a Se vacancy with added F near the interface of h-BN on monolayer WSe2 (1.6 Å from interface 1, on the WSe2 monolayer side) was studied in HSE06+D3(BJ) (remark: one site in one model), where its net spin moment, q = 0 equals 1 μB, its shortest bond length of the F atom, to W, charge state 0 equals 2.143 angstrom, its q_IAO(F), charge state 0 equals -0.51 e and its maximum Hirshfeld spin moment on a single atom (W), charge state 0 equals 0.77 μB.

Within hybrid DFT (HSE06), interstitial Si (Si_i) in ordered In0.25Al0.75As (P-43m) (ordered phase of the alloy) (remark: a charge may not be stable; a lower state may be missing; this method missed its lab check) is found to have a (-2/0) defect level above the top of the valence band of 1.92 eV and a (-2/0) defect level below the bottom of the conduction band of 0.23 eV.

Co incorporated on the Sn sublattice (Co_Sn) in cassiterite (SnO2) (total magnetic moment 2 μB for q = +1 and 1 μB for q = 0) was studied in r2SCAN + one-dimensional multiphonon theory with HSE06 coupling (remark: the spin is unsure; one charge would lose its carrier to a band; other routes probably dominate; such values missed their lab check badly, and real capture can be far faster), where its hole-capture cross section of the 0 charge state at 300 K, direct multiphonon process equals 4.5e-21 cm².

Within rev-vdW-DF2, a bilayer of GaSe-type Ga2SeTe (Se-Ga-Ga-Te from the bottom) on ZrSe2 in AbC AccA stacking (atomic planes listed from the bottom, A/B/C for anions, layers strained to share one in-plane unit cell) (remark: not checked against measurements; rough, as the gap is nearly or fully closed) is found to have a valence band edge referenced to the upper vacuum level of -4.957 eV and a CB edge position vs. top vacuum level of -4.891 eV.

The reaction O-V(NEtMe)3* → O-VH(NEtMe)2* + MeN=CHMe (β-hydride elimination; following O-H* + V(NEtMe)4 → O-V(NEtMe)3* + HNEtMe; the grafted V is bonded to one O of the surface) on SiO2(101) surface (α-cristobalite) bearing 4.9 OH/nm² as single silanols (surface cell area 1.63 nm²) was studied in RPBE//r2SCAN+rVV10 (remark: not checked against measurements), where its E_act equals 1.92 eV, its backward barrier from the adsorbed products equals 0.83 eV and its overall energy barrier including desorption (largest rise from any state to a later one) equals 1.92 eV.

Within r2SCAN+rVV10, the reaction Zn-O + NH3 → Zn-NH2 + H-O of one molecule with one Zn-O bond in non-crystalline InGaZnO4 (for one 2.01 Å bond taken as typical, with O (coordinated to 2 Zn and 2 In, at 107°, 118° and 127° to the bond) displaced from the attacked Zn (4-fold coordinated by O)) (remark: this method missed its lab check on reaction energies; a learned potential made the glass; other bonds change too; the search is unsure in glasses with a metal; the molecule falls apart with next to no barrier) is found to have a net reaction energy E_rxn (reference: molecule in vacuum and empty glass matrix, negative values favorable) of 1.34 eV.

the reaction Hf(NH3)CpCl2* → Hf(NH2)CpCl2* + H* on Hf/N-terminated HfN(100) was studied in r2SCAN+rVV10//rev-vdW-DF2 (remark: this method puts whole depositions too far uphill), where its reaction energy at infinite separation of the adsorbed species equals -2.10 eV.

Within harmonic transition-state theory on RPBE//rev-vdW-DF2, the reaction Ru(EtCp)(dmpd)* + O* → Ru(EtCp)* + CH3C(CH2)CHC(CH3)CH2O* on Ru(0001) precovered with 5.0 O per nm² (1.59 nm² cell, dmpd: 2,4-dimethylpentadienyl) (remark: the path may rise further; only an estimate, as no saddle converged; may be too fast, as any rise to the separated fragments isn't counted) is found to have a log₁₀(k_1/s⁻¹), forward step, per site with θ = 1 for each adsorbed reactant, T = 200 °C of -12.6, a log₁₀(k_1/s⁻¹), forward step, per site with θ = 1 for each adsorbed reactant, T = 300 °C of -8.2 and a log₁₀(k_1/s⁻¹), forward step, per site with θ = 1 for each adsorbed reactant, T = 400 °C of -5.0.

C on As's site next to O on As's site in zinc-blende AlAs (F-43m) (charge 0, Cs symmetry, local vibrational mode: the 5th highest of 12 found about its light atoms) was studied in DFT (r2SCAN) (remark: further local modes may be missing), where its proportion of the vibrational mode's kinetic energy localised on the oxygen of the defect equals 0.72, its fraction of the mode's kinetic energy on an Al atom 1.94 Å from the defect's O (larger fraction of 2 such atoms) equals 0.07, its proportion of the vibrational mode's kinetic energy carried by an Al neighbour 1.94 Å away from the O of the defect (lesser share of 2 such neighbours) equals 0.06, its normalized kinetic energy distribution (KED) weight in the mode for a neighboring Al atom 1.93 Å away from the defect's O equals 0.06 and its angle between ⟨110⟩ and the displacement of the defect O atom equals 1 degrees.

Within r2SCAN+rVV10, the reaction Ga(OCH3)2* + F* + CH3OH(g) → Ga(OCH3)3* + HF(g) at a top Ga atom (originally bonded to 3 N and 3 F) on GaN(0001) with three F for every four top Ga atoms (surface unit cell of 1.40 nm²) (remark: not checked against measurements; a state may be metastable; the polar slab has an unscreened field) is found to have an energy of reaction for ligand uptake of 0.00 eV.

Within DLPNO-CCSD(T)/CBS//B3LYP-D4 plus ωB97M-V/SMD solvation, the aqueous oxidation of the Si-Si bond of SiF3-SiH2PH2 (a cluster model of phosphorus-doped silicon) by H2O2 (3 additional explicit water molecules, 1 M etchant, stepwise oxidation) (remark: this method missed its lab check) is found to have a largest free energy barrier at 25 °C measured from the reactants or any preceding minimum of 60.4 kJ/mol and a per-bond log10 TST rate (rate in s⁻¹) for 1 M etchant at T = 25 °C of 2.2.

P incorporated on the S sublattice (P_S) in zinc-blende ZnS was studied in r2SCAN with HSE06 band edges (remark: a further charge may be stable; this method missed its lab check), where its maximum stable charge state equals 0.00 e and its lower end of the stable charge-state range equals -1 e.

The band of the scissor of NH2 bonded to two Ir (2 modes per cell) at the reacting site after the step N2H4 → NH2* + NH2* (N2H4 dissociates at its N-N bond) on Ir(111) (clean) (1.0 nm² supercell) was studied in rev-vdW-DF2 (remark: such values missed their lab check in r2SCAN+rVV10; the product may have lower forms), where its ω_harm (intensity-weighted mean) equals 1480 1/cm.

Within r2SCAN-D4/SMD//B3LYP-D4 with 12 explicit outer waters, the aqueous equilibrium [La(C5H7O2)(H2O)7]²⁺ ⇌ [La(C5H7O2)(OH)(H2O)5]⁺ + H2O + H⁺ (ligand, in any protonation state: acetylacetonate) (remark: the same calculation in ωB97M-V/SMD missed its lab check; the method's mean absolute error on like measurements is 2.6 log units) is found to have an acid dissociation constant (pKa) at 25 °C of 8.9.

Ga incorporated on the Hf sublattice complexed with interstitial H (Ga_Hf–H_i) in ordered Hf0.5Zr0.5O2 (Pc) (polar orthorhombic phase, Hf and Zr in alternate (001) planes, charge +1, spin 1/2, about C1 symmetry, nucleus: Zr with 7 O at 2.04 to 2.28 Å, 2.14 Å from the atom with the most spin) was studied in PBEsol on HSE06 geometries (remark: a lower, rearranged state exists; the sign means little, as η is near 1), where its e²qQ/h (⁹¹Zr) equals 14.0 MHz.

Within HSEsol, Hf incorporated on the Ga sublattice complexed with Mg incorporated on the Ga sublattice (Hf_Ga–Mg_Ga) in β-Ga2O3 (C2/m) (energetically preferred configuration in each charge state) (remark: not checked against measurements) is found to have a (0/+1) defect level above the top of the valence band of 0.41 eV, a pressure coefficient of ε(+1/0) − E_V of -7 meV/GPa and a rate of change with pressure of E_C − E_T for the (+1/0) level of 51 meV/GPa.

An O atom (bonded to 1 Ga and 3 Zn; 2.73 Å from the defect) at interstitial H (charge -1; as H on metal; nearest metals Zn at 1.7 Å, Zn at 1.7 Å, Ga at 3.1 Å, Ga at 3.2 Å and Ga at 3.4 Å) in amorphous Ga-Zn-O with Ga:Zn = 1:1 was studied in DFT (r2SCAN) (remark: not checked against measurements; a learned potential made the glass; usually not the lowest form at this charge; without the cell's charged background, about 0.2 eV higher per unit of positive charge; with the core hole its sign may differ), where its ΔE_B(O 1s, initial state) with respect to the pristine-film O average equals -0.41 eV and its O 1s binding energy shift in the initial-state approximation, relative to the same atom without the defect equals -0.33 eV.

Within r2SCAN+rVV10, the reaction As-Se + HF → As-F + H-Se of one molecule with one As-Se bond in non-crystalline As2Se3 (for cleavage of one 2.41 Å bond selected for a low transition-state energy, where the attacked As has 3 Se neighbors and the departing Se has 2 As neighbors, with an As–Se–As angle of 89°) (remark: a learned potential made the glass) is found to have a zero-point contribution to the precursor-state energy (referenced to the gas-phase molecule and pristine glass) of 0.05 eV, a ZPE correction to the TS energy (relative to the gas-phase molecule and the empty glass) of -0.07 eV and a zero-point vibrational energy correction to the reaction energy (isolated molecule and bare glass as reactants) of 0.00 eV.

interfacial F in the Cu(111)/Al2O3(0001) coincidence interface (alpha polymorph of Al2O3, Al-terminated) (solute in place of Cu, 0.5 Å away from the interface plane, areal density one solute per 0.72 nm², 13:4 cell matching, rotation angle 13.9°, Al2O3 in-plane strains of -4.2% and -4.2%) was studied in DFT (r2SCAN) (remark: not checked against measurements; an idealized interface, with no sites tried inside the Al2O3; the cell's two interfaces act on each other across the thin layer; the solute relaxes over 1 Å off that site), where its segregation energy ΔE_seg from a bulk Cu substitutional site (negative if bound) equals -2.35 eV.

Within hybrid DFT (HSE06), a Ge dangling bond (backed by two Si and one Ge) near the interface of SiO2 on relaxed Si0.75Ge0.25(001) (1.4 Å into the Si0.75Ge0.25 from interface 1, total charge 0, reaction: Ge• + H2O → Ge-OH + H) (remark: one path at one site in one model; the bonds that change differ from those named; the released atom ends up bonded, not free; the products have a lower arrangement; not checked against measurements) is found to have a final-state energy, E_FS, with the bare neutral dangling bond and H2O in the gas phase as the energy zero of 1.11 eV.

the aqueous cleavage of the Si-O bond of Si(CH3)3-OH (a cluster model of a low-k organosilicate) by water (3 further explicit waters, in pure water, direct path with no adduct) was studied in LC-ωPBE-D3(BJ)/SMD//B3LYP-D4 (remark: this method missed its lab check; the change with temperature is unreliable), where its common logarithm of the transition-state theory (TST) rate per bond per second in pure water at 80 °C equals -11.7 and its common logarithm of the transition-state theory (TST) rate per bond per second in pure water at 160 °C equals -8.8.

Within hybrid DFT (HSE06), Ge on Zr's site next to Mg on Zr's site in monoclinic ZrO2 (P21/c) (charge -1, spin 1/2, about C1 symmetry, nucleus: Zr with 7 O at 2.01 to 2.33 Å, 2.16 Å from the atom with the most spin) (remark: this charge is never the stable one; the isotropic part is numerically unsure by about 3 MHz; the isotropic part lacks core polarization) is found to have an isotropic component of the ⁹¹Zr hyperfine tensor of 13.9 MHz.

Al(iPr-amd)(C2H5)2* -> Al(C2H5)2* + iPr-amd* on the Al-terminated (10-11) surface of Ni2Al3 (iPr-amd: N,N'-diisopropylacetamidinate) was studied in RPBE//rev-vdW-DF2 (remark: no saddle was found on the path), where its energy of the highest point on the proposed path relative to the gas-phase reactant equals 1.12 eV.

An O atom (bonded to 3 Ga; 3.56 Å from the defect) at interstitial H (charge +1; as a hydroxyl; nearest metals Ga at 2.5 Å, Ga at 2.7 Å, Ga at 2.7 Å, In at 2.7 Å and Ga at 3.3 Å) in amorphous In-Ga-O with In:Ga = 1:2 was studied in HSE06 on r2SCAN geometries (remark: such values missed their lab check; a learned potential made the glass), where its C_Q (e²qQ/h) of ¹⁷O equals 6.77 MHz.